- HZn2BO4 in P21, B-site Si, dopant: Si, 25%: rev-vdW-DF2+U cell spin magnetic moment 1 μ_B, maximum site-projected spin moment 0.209 μ_B
- tavorite-type LiNiSO4F, neutral vacancy on the O sublattice (site 2 of 4), 32 atoms/cell: BEEF-vdW cell spin magnetic moment 0.000 μ_B, maximum site-projected spin moment 1.648 μ_B
- NiB2VO6 in R-3, Cr substituting for Ni, 1 in 4: r2SCAN (remark: not the ground state) cell spin magnetic moment 14 μ_B, maximum site-projected spin moment 2.620 μ_B
- Mo3S5Te, neutral Mo vacancy (next to 6 S) in a sheet, 27-atom cell: PBEsol (remark: doubtful: the moment doesn't fit the electron count, so bands are partly filled on this k-mesh) cell spin magnetic moment 1.5 μ_B, maximum site-projected spin moment 0.211 μ_B
- pyrite platinum pernitride, Pt-site Ru, substituted fraction x = 1/8: TASK (remark: doubtful: the moment doesn't fit the electron count, so bands are partly filled on this k-mesh) cell spin magnetic moment 1.309 μ_B, maximum site-projected spin moment 0.835 μ_B
- rock-salt magnesium selenide, Se-site Bi, substituted fraction x = 1/27: PBEsol cell spin magnetic moment 1 μ_B, maximum site-projected spin moment 0.288 μ_B
- Ba3La4O9 (barium lanthanum oxide) in R3, O-site P (site 3 of 3), substituted fraction x = 1/18: PBEsol+D3(BJ) cell spin magnetic moment 1 μ_B, maximum site-projected spin moment 0.714 μ_B
- MgZn6O7 (magnesium zinc oxide) in R3m, neutral vacancy on the Zn sublattice (site 5 of 6), 42 atoms/cell: r²SCAN+D3(BJ) cell spin magnetic moment 2 μ_B, maximum site-projected spin moment 0.370 μ_B
- zinc metasilicate in R3m, Zn-site Ga, substituted fraction x = 1/7: LMBJ cell spin magnetic moment 1 μ_B, maximum site-projected spin moment 0.043 μ_B
- Mg2Zn3SSe4 in R3m, Mg-site Ag (site 2 of 2), substituted fraction x = 1/8: r2SCAN (remark: doubtful: the moment doesn't fit the electron count, so bands are partly filled on this k-mesh) cell spin magnetic moment 0.778 μ_B, maximum site-projected spin moment 0.148 μ_B
- MgZnGa4O8 (magnesium zinc gallium oxide) in C2/m, Ga-site Cd (4-fold site), substituted fraction x = 1/8: PBEsol cell spin magnetic moment 1 μ_B, maximum site-projected spin moment 0.208 μ_B
- In2Se5 (indium selenide) in I4/m, neutral vacancy on the In sublattice, 28 atoms/cell: PBEsol+D3(BJ) (remark: doubtful: the moment doesn't fit the electron count, so bands are partly filled on this k-mesh) cell spin magnetic moment 2.63 μ_B, maximum site-projected spin moment 0.270 μ_B
- Ni3In intermetallic in P63/mmc, In-site Ta, substituted fraction x = 1/6: PBEsol (remark: doubtful) cell spin magnetic moment 0.000 μ_B
- CrTe2I in C2/m, neutral vacancy on the Cr sublattice, 24 atoms/cell: TASK (remark: doubtful) cell spin magnetic moment 12 μ_B, maximum site-projected spin moment 3.317 μ_B
- AgNi2GaF8 (silver nickel gallium fluoride) in Cmmm, neutral vacancy on the F sublattice (3-fold site), 24 atoms/cell: Hartree-Fock cell spin magnetic moment 7 μ_B, maximum site-projected spin moment 1.912 μ_B
- Cd2HgSeTe2 in P3m1, neutral vacancy on the Cd sublattice (next to 4 Se), 36 atoms/cell: r²SCAN+D3(BJ) (remark: doubtful: the moment doesn't fit the electron count, so bands are partly filled on this k-mesh) cell spin magnetic moment 0.973 μ_B, maximum site-projected spin moment 0.127 μ_B
- In4GaAl2As7 (indium gallium aluminum arsenide) in P1, neutral Al antisite on the As site (site 7 of 7), 28 atoms/cell: LDA (remark: doubtful) cell spin magnetic moment 0.206 μ_B, maximum site-projected spin moment 0.015 μ_B
- InGaF6 (indium gallium fluoride) in R-3, In-site Si, substituted fraction x = 1/4: r2SCAN (remark: doubtful) cell spin magnetic moment 0.381 μ_B, maximum site-projected spin moment 0.020 μ_B
- indium phosphate in I41/amd, In-site Ti, substituted fraction x = 1/8: r²SCAN-L cell spin magnetic moment 1 μ_B, maximum site-projected spin moment 0.903 μ_B
- Mg2PdO4 (magnesium palladium oxide) in Imma, neutral vacancy on the Mg sublattice (4-fold site), 56 atoms/cell: TASK cell spin magnetic moment 1.937 μ_B, maximum site-projected spin moment 0.479 μ_B
- half-Heusler TiPtGe, Ge-site Mg, substituted fraction x = 1/8: PBEsol+SOC (remark: doubtful: the moment doesn't fit the electron count, so bands are partly filled on this k-mesh) cell spin magnetic moment 1.654 μ_B, maximum site-projected spin moment 0.401 μ_B, maximum absolute local orbital moment 0.070 μ_B
- Na2TiGeO5 in P4/nmm, neutral vacancy on the Ti sublattice, 36 atoms/cell: r²SCAN+D3(BJ) (remark: doubtful: the cell isn't fully relaxed) cell spin magnetic moment 4 μ_B, maximum site-projected spin moment 1.677 μ_B
- LiFeSn2O6 (lithium iron tin oxide) in C2/c, Fe-site Ru, substituted fraction x = 1/4: r2SCAN (remark: not the ground state) cell spin magnetic moment 16 μ_B, maximum site-projected spin moment 4.031 μ_B
- Ca3Mn6S2I16 in P1, far configuration: r²SCAN+rVV10 cell spin magnetic moment 28 μ_B, maximum site-projected spin moment 4.624 μ_B, E(pair) − E(isolated defects) -0.215 eV
- Y2ScInN4 (yttrium scandium indium nitride) in C2/m, neutral vacancy on the Y sublattice (site 2 of 2), 32 atoms/cell: r²SCAN+D3(BJ) cell spin magnetic moment 3 μ_B, maximum site-projected spin moment 0.487 μ_B
- MgGa2SnN4 (magnesium gallium tin nitride) in I-42m, Sn-site Bi, substituted fraction x = 1/4: LDA (remark: doubtful) cell spin magnetic moment 0.092 μ_B, maximum site-projected spin moment 0.013 μ_B
- Sc2H2ClBr3 in P3m1, Se substituting for Br (site 3 of 3), 1 in 12: r²SCAN+D3(BJ) (remark: doubtful: the moment doesn't fit the electron count, so bands are partly filled on this k-mesh) cell spin magnetic moment 0.888 μ_B, maximum site-projected spin moment 0.343 μ_B
- CsVP2S7 in C2, neutral vacancy on the S sublattice (site 4 of 4), 33 atoms/cell: SOGGA11 cell spin magnetic moment 6 μ_B, maximum site-projected spin moment 1.764 μ_B
- KScO2 (potassium scandium oxide) in P63/mmc, O-site N, substituted fraction x = 1/16: r2SCAN cell spin magnetic moment 1 μ_B, maximum site-projected spin moment 0.718 μ_B
- Cs2MgCrH6 (cesium magnesium chromium hydride) in P-3m1, neutral native Cs interstitial, 30 atoms/cell: r2SCAN cell spin magnetic moment 5 μ_B, maximum site-projected spin moment 1.815 μ_B
- Cd2HgZn3S6 (cadmium mercury zinc sulfide) in P3m1, S-site Cl (next to 1 Hg and 3 Zn), substituted fraction x = 1/18: HSE06 (remark: doubtful: a missing or small moment may come from starting with too little spin, or none) cell spin magnetic moment 0.000 μ_B, maximum site-projected spin moment 0.000 μ_B
- FeBiO4 (iron bismuth oxide) in Cmmm, neutral native O interstitial, 24 atoms/cell: HSE06 (remark: doubtful: the cells may be in different spin or electronic states, so their differences needn't come from the stated change) cell spin magnetic moment 15.27 μ_B